LDA + Kubo-Greenwood on PBEsol geometries predicts that Ta₅₄C₃₆N₁₀ as a non-crystalline solid (melt-quenched, frozen ions) (remark: the same calculation in r2SCAN missed its lab check on glasses; some light atoms bonded to each other; one sample is partly crystalline; a learned potential made the glass) has a zero-temperature resistivity of 202 uOhm cm.
r2SCAN + Kubo-Greenwood on PBEsol geometries gives Al₄Ca as a non-crystalline solid (melt-quenched, frozen ions) (remark: this method missed its lab check on glasses; a learned potential made the glass) a zero-temperature resistivity of 102 uOhm cm.
LDA + Kubo-Greenwood on PBEsol geometries gives Ti randomly substituted for Hf in Hf1 N1 (#225) (24% of Hf sites, equivalent to 12.0 per 100 total lattice sites, no thermal vibrations, isotropic average) (remark: not checked against measurements; the extrapolation to zero broadening is over 20% unsure) a ρ0 of 8.9 uOhm cm and a residual resistivity per unit defect concentration of 0.74 μΩ cm per % of sites.
r2SCAN + Kubo-Greenwood on PBEsol geometries predicts that vacancies created by randomly removing Al atoms in Al1 Ir1 (#221) (6% of Al sites, equivalent to 2.8 per 100 total lattice sites, no thermal vibrations, isotropic average) (remark: not checked against measurements; over 15% unsure, as the sampled cells differ; the extrapolation to zero broadening is over 20% unsure; the cells have too few levels near the Fermi level for a sure extrapolation; spin-orbit coupling, which is left out, would probably raise it) has a ρ0 of 11.4 uOhm cm and a residual resistivity per unit defect concentration of 4.0 μΩ cm per % of sites.
LDA + Kubo-Greenwood on PBEsol geometries gives Si randomly substituted for Ta in C1 Ta1 (#225) (6% of Ta sites, equivalent to 2.9 per 100 total lattice sites, no thermal vibrations, isotropic average) (remark: not checked against measurements) a ρ0 of 29.3 uOhm cm and a residual resistivity per unit defect concentration of 10 μΩ cm per % of sites.
PBEsol + Kubo-Greenwood gives vacancies created by randomly removing Ni atoms in Al1 Ni1 (#221) (6% of Ni sites, equivalent to 2.8 per 100 total lattice sites, no thermal vibrations, isotropic average) (remark: not checked against measurements) a ρ0 of 10.1 uOhm cm and a residual resistivity per unit defect concentration of 3.6 μΩ cm per % of sites.
r2SCAN + Kubo-Greenwood on PBEsol geometries predicts that Al randomly substituted for Zr in N1 Zr1 (#225) (6% of Zr sites, equivalent to 2.9 per 100 total lattice sites, no thermal vibrations, isotropic average) (remark: not checked against measurements) has a ρ0 of 12.6 uOhm cm and a residual resistivity per unit defect concentration of 4.4 μΩ cm per % of sites.
LDA + Kubo-Greenwood on PBEsol geometries predicts that Ti randomly substituted for Si in Si2 Ti1 (#70) (4% of Si sites, equivalent to 2.9 per 100 total lattice sites, no thermal vibrations, isotropic average) (remark: not checked against measurements) has a ρ0 of 74.2 uOhm cm and a residual resistivity per unit defect concentration of 26 μΩ cm per % of sites.
r2SCAN + Kubo-Greenwood on PBEsol geometries predicts that randomly placed Cl atoms on Ru sites in RuAl (Pm-3m) (2.8 per 100 lattice sites, or 6% of the Ru sites, atoms at rest, averaged over directions) (remark: not checked against measurements) has a ρ0 of 44.3 uOhm cm and a residual resistivity per unit defect concentration of 16 μΩ cm per % of sites.
r2SCAN + Kubo-Greenwood on PBEsol geometries gives vacancies created by randomly removing Co atoms in Al1 Co1 (#221) (6% of Co sites, equivalent to 2.8 per 100 total lattice sites, no thermal vibrations, isotropic average) (remark: not checked against measurements; over 15% unsure, as the sampled cells differ; the extrapolation to zero broadening is over 20% unsure) a ρ0 of 54.0 uOhm cm and a residual resistivity per unit defect concentration of 19 μΩ cm per % of sites.
PBEsol + Kubo-Greenwood gives Ru randomly substituted for Al in Al3 Ru2 (#139) (10% of Al sites, equivalent to 6.0 per 100 total lattice sites, no thermal vibrations, isotropic average) (remark: not checked against measurements; over 15% unsure, as the sampled cells differ; run without spin, though such a defect may be magnetic) a ρ0 of 177 uOhm cm and a residual resistivity per unit defect concentration of 30 μΩ cm per % of sites.
PBEsol + Kubo-Greenwood gives vacancies created by randomly removing Al atoms in Al3 Ti1 (#139) (tetragonal D022, Al-site defect fraction 8%, equivalent to 6.2 in every 100 lattice sites, static atoms, orientationally averaged) (remark: not checked against measurements) a ρ0 of 102 uOhm cm and a residual resistivity per unit defect concentration of 16 μΩ cm per % of sites.
PBEsol + Kubo-Greenwood predicts that Al randomly substituted for Ti in Al1 Ti1 (#123) (24% of Ti sites, equivalent to 11.8 per 100 total lattice sites, no thermal vibrations, isotropic average) (remark: not checked against measurements) has a ρ0 of 111 uOhm cm and a residual resistivity per unit defect concentration of 9.4 μΩ cm per % of sites.
r2SCAN + Kubo-Greenwood on PBEsol geometries predicts that anti-site disordering in Al3 Pd2 (#164) (LRO parameter 0.75, ordered = 1, random = 0, no phonons, orientation-averaged) (remark: not checked against measurements) has a ρ0 of 67.9 uOhm cm.
r2SCAN + Kubo-Greenwood on PBEsol geometries gives randomly placed interstitial C atoms in Ru (P63/mmc) (12.0 per 100 lattice sites, atoms at rest, averaged over directions) (remark: not checked against measurements) a ρ0 of 40.7 uOhm cm and a residual resistivity per unit defect concentration of 3.4 μΩ cm per % of sites.
LDA + Kubo-Greenwood on PBEsol geometries predicts that Si randomly substituted for Ta in Ta (#229) (N_defects/N_sites = 12.0/100, static ions, directional average) (remark: not checked against measurements) has a ρ0 of 64.7 uOhm cm and a residual resistivity per unit defect concentration of 5.4 μΩ cm per % of sites.
PBEsol + Kubo-Greenwood predicts that Al randomly substituted for Rh in Al1 Rh1 (#221) (24% of Rh sites, equivalent to 11.8 per 100 total lattice sites, no thermal vibrations, isotropic average) (remark: not checked against measurements; a cell changed shape, which a film might not allow) has a ρ0 of 95.8 uOhm cm and a residual resistivity per unit defect concentration of 8.1 μΩ cm per % of sites.
r2SCAN + Kubo-Greenwood on PBEsol geometries gives Ta randomly substituted for Si in Si2 Ta1 (#180) (5% of Si sites, equivalent to 3.2 per 100 total lattice sites, no thermal vibrations, isotropic average) (remark: not checked against measurements) a ρ0 of 112 uOhm cm and a residual resistivity per unit defect concentration of 35 μΩ cm per % of sites.
LDA + Kubo-Greenwood on PBEsol geometries predicts that Al randomly substituted for Y in Al2 Y1 (#227) (18% of Y sites, equivalent to 5.9 per 100 total lattice sites, no thermal vibrations, isotropic average) (remark: not checked against measurements) has a ρ0 of 93.2 uOhm cm and a residual resistivity per unit defect concentration of 16 μΩ cm per % of sites.
PBEsol + Kubo-Greenwood gives vacancies created by randomly removing W atoms in Si2 W1 (#139) (10% of W sites, equivalent to 3.2 per 100 total lattice sites, no thermal vibrations, isotropic average) (remark: not checked against measurements; over 15% unsure, as the sampled cells differ; the extrapolation to zero broadening is over 20% unsure; the cells have too few levels near the Fermi level for a sure extrapolation; the true value may be far higher, owing to localization; the host has few or slow carriers, so it may be off severalfold) a ρ0 of 358 uOhm cm and a residual resistivity per unit defect concentration of 110 μΩ cm per % of sites.
r2SCAN + Kubo-Greenwood on PBEsol geometries gives amorphous HfSi (melt-quenched, atoms at rest) (remark: this method missed its lab check on glasses; a learned potential made the glass) a zero-temperature resistivity of 198 uOhm cm.
LDA + Kubo-Greenwood on PBEsol geometries predicts that B atoms randomly occupying interstitial sites in Mo (#229) (N_defects/N_sites = 12.0/100, static ions, directional average) (remark: not checked against measurements) has a ρ0 of 56.6 uOhm cm and a residual resistivity per unit defect concentration of 4.7 μΩ cm per % of sites.
LDA + Kubo-Greenwood on PBEsol geometries predicts that vacancies created by randomly removing Si atoms in Pt1 Si1 (#62) (6% of Si sites, equivalent to 3.0 per 100 total lattice sites, no thermal vibrations, isotropic average) (remark: not checked against measurements; the perfect host distorts too; part may come from the host's own distortion) has a ρ0 of 41.8 uOhm cm and a residual resistivity per unit defect concentration of 14 μΩ cm per % of sites.
LDA + Kubo-Greenwood on PBEsol geometries predicts that TaN as a non-crystalline solid (melt-quenched, frozen ions) (remark: the same calculation in r2SCAN missed its lab check on glasses; the true value may be far higher, owing to localization; a learned potential made the glass) has a zero-temperature resistivity of 278 uOhm cm.